Simulation summary

With PBEsol, we obtain for Zr4Co3NiBi4 (No. 215) a D(E) averaged from about 0.4 eV below to about 0.4 eV above EF of 0.368 states/eV per atom, a GH of 65.90 GPa, a VRH-averaged elastic modulus E of 169.2 GPa, a highest Γ-point phonon frequency of the simulation cell of 222.9 cm-1, a ZrNiBi–ZrCoBi mixing energy (F-43m endmembers as reference) of 0.703 meV atom⁻¹ and a Poisson's ratio (Voigt–Reuss–Hill average) of 0.284.

With PBEsol, we obtain for a neutral Sc vacancy in Sc6In2O (Fm-3m) (36-atom cell, from the pure elements) a defect formation energy of 1.45 eV.

With MACE-MPA-0 (machine-learned potential), we obtain for a neutral O interstitial (O_{i}) in Mg2RhIn3 (No. 51) (24-atom simulation cell, with respect to the elemental phases) a defect formation energy of -2.15 eV.

Calculations on the (100) surface of VMo (Pmmn) (9.2 Å film) with LDA yield a workfunction of 4.48 eV.

With r²SCAN, we obtain for PtCoCu2Al4 (No. 139) a R at 589 nm of 47.83 %, a real part of the complex refractive index at 589 nm of 3.147, a k at 589 nm of 2.633 and a k at 193 nm of 2.168.

With PBEsol, we obtain for a GdCuO2(11-20) slab (No. 166) (3.6-Å-thick slab) a maximum atom-resolved spin moment of 6.782 Bohr magnetons.

With r2SCAN+D3(BJ)-ATM, we obtain for a Zr3N(11-20) slab (No. 167) (14.0-Å-thick slab) a workfunction of 3.07 eV.

Calculations on a Ga5AlP4As2(010) slab (No. 8) (11.7-Å-thick slab) with r²SCAN yield an E_vac − E_CBM of 4.17 eV.